Cd6SSe2Te3 (P3m1)
functional: Stillinger-Weber (force field)
remark: without LO-TO splitting
highest optical phonon frequency at Γ: 342 cm-1

RbScF2Br2 (P4/mmm)
functional: PBEsol
one-third of the trace of the high-frequency dielectric tensor: 3.075
zero-frequency electronic refractive index (directional average): 1.754
ne − no: 0.213